r2SCAN meta-GGA predicts that PrKP4O12 (P21) has a minimum phosphorus–oxygen bond distance d_min of 1.49 Å, a minimum praseodymium–oxygen bond distance d_min of 2.40 Å and a minimum potassium–oxygen bond distance d_min of 2.80 Å. r2SCAN meta-GGA predicts that Cs2ZnOsC6N6 (Fm-3m) has a minimum carbon–nitrogen bond distance d_min of 1.17 Å, a minimum osmium–carbon bond distance d_min of 2.02 Å, a minimum zinc–nitrogen bond distance d_min of 2.12 Å and a minimum cesium–nitrogen bond distance d_min of 3.79 Å. r2SCAN meta-GGA predicts that Pt2Ni9Sb (P4/mmm) has a minimum nickel–platinum bond distance d_min of 2.54 Å, a closest Ni–Ni contact distance of 2.55 Å and a minimum nickel–antimony bond distance d_min of 2.59 Å. r2SCAN meta-GGA predicts that Ti3La2O9 (P63/m) has a minimum titanium–oxygen bond distance d_min of 1.79 Å and a minimum lanthanum–oxygen bond distance d_min of 2.39 Å. r2SCAN meta-GGA gives Pt4TaCa2Ge3 (P-4m2) a minimum platinum–germanium bond distance d_min of 2.45 Å, a minimum tantalum–platinum bond distance d_min of 2.58 Å and a minimum calcium–germanium bond distance d_min of 3.12 Å. r2SCAN meta-GGA predicts that ordered Zr0.5Ti1.5Mo (P4/mmm) has a minimum titanium–molybdenum bond distance d_min of 2.65 Å and a minimum zirconium–titanium bond distance d_min of 3.05 Å. r2SCAN meta-GGA gives Pt2FeHf (P4/mmm) a minimum iron–platinum bond distance d_min of 2.79 Å and a minimum hafnium–platinum bond distance d_min of 2.79 Å. r2SCAN meta-GGA predicts that Ti5Ta5P6 (Amm2) has a minimum titanium–phosphorus bond distance d_min of 2.48 Å, a minimum tantalum–phosphorus bond distance d_min of 2.50 Å and a closest Ti–Ti contact distance of 2.53 Å.